DFT results

MnFe2Co3 (space group P2/m); PBEsol (remark: doubtful: the cells may be in different spin or electronic states, so their differences needn't come from the stated change); lowest q = 0 optical phonon frequency ν_opt (minus sign if imaginary) 142.1 cm⁻¹
MgZnAl (space group I4mm); HSE06; lowest q = 0 optical phonon frequency ν_opt (minus sign if imaginary) 126.5 cm⁻¹
Ca2CuO3 (space group Immm), uniaxially strained by +1% along [001]; PBEsol; lowest q = 0 optical phonon frequency ν_opt (minus sign if imaginary) 161.2 cm⁻¹
V3Ru (space group Immm); PET-MAD-S 1.6 (machine-learned potential); lowest q = 0 optical phonon frequency ν_opt (minus sign if imaginary) 187.4 cm⁻¹
CaGaAlSe2S2 (space group P2_1), under biaxial strain of +1.6% in the (010) plane, other dimensions fixed; r2SCAN; lowest q = 0 optical phonon frequency ν_opt (minus sign if imaginary) 39.90 cm⁻¹; direction-averaged optical dielectric constant 4.947; long-wavelength index of refraction (isotropic average) 2.224
Ti3Si (space group I4/mmm); r2SCAN; lowest q = 0 optical phonon frequency ν_opt (minus sign if imaginary) 184.1 cm⁻¹; phonon-limited in-plane resistivity ρab at room temperature 39.60 μΩ·cm; ρc (phonon-limited, 300 K) 57.86 μΩ·cm; λe-ph 0.497; mean free path of electrons at room temperature 3.235 nm
SnGe5Si2 (space group Cmm2); GFN1-xTB (tight binding); lowest q = 0 optical phonon frequency ν_opt (minus sign if imaginary) 48.28 cm⁻¹
AgLaZnIn2 (space group I-4m2); PBEsol; lowest q = 0 optical phonon frequency ν_opt (minus sign if imaginary) -27.57 cm⁻¹
Mg3Cd4S5Se2 (space group R3m); r2SCAN; lowest q = 0 optical phonon frequency ν_opt (minus sign if imaginary) 24.32 cm⁻¹; isotropic average of the lattice thermal conductivity tensor at room temperature 7.874 W m⁻¹ K⁻¹; lattice thermal conductivity κ⊥ (normal to c) at room temperature 9.542 W m⁻¹ K⁻¹; c-axis component of the lattice thermal conductivity tensor at room temperature 4.538 W m⁻¹ K⁻¹; average lattice thermal conductivity of the isotopically pure crystal at room temperature 8.172 W m⁻¹ K⁻¹
NaAgTe (space group P4/nmm); PET-OMAD-S (machine-learned potential); lowest q = 0 optical phonon frequency ν_opt (minus sign if imaginary) 27.43 cm⁻¹
AgCuCdSnSeS3 (space group P1), +1.5% (010) biaxial strain; r2SCAN; lowest q = 0 optical phonon frequency ν_opt (minus sign if imaginary) 43.81 cm⁻¹
In2Al2As3Sb (space group R3m); r2SCAN; lowest q = 0 optical phonon frequency ν_opt (minus sign if imaginary) 31.72 cm⁻¹
ZrGe2C3 (space group Imm2); PET-OMat-S (machine-learned potential); lowest q = 0 optical phonon frequency ν_opt (minus sign if imaginary) 125.4 cm⁻¹; isotropic average of the lattice thermal conductivity tensor at room temperature 47.30 W m⁻¹ K⁻¹; average lattice thermal conductivity of the isotopically pure crystal at room temperature 65.53 W m⁻¹ K⁻¹
Mg3ZnO4 (space group Cmmm), under 6 GPa; PBEsol; lowest q = 0 optical phonon frequency ν_opt (minus sign if imaginary) 165.6 cm⁻¹; isotropic average of the lattice thermal conductivity tensor at room temperature 24.45 W m⁻¹ K⁻¹; average lattice thermal conductivity of the isotopically pure crystal at room temperature 25.69 W m⁻¹ K⁻¹
AuIn2Ag2Sb (space group R-3m); PET-OMAD-S (machine-learned potential); lowest q = 0 optical phonon frequency ν_opt (minus sign if imaginary) 20.90 cm⁻¹
D022 TiAl3; LDA; lowest q = 0 optical phonon frequency ν_opt (minus sign if imaginary) 202.8 cm⁻¹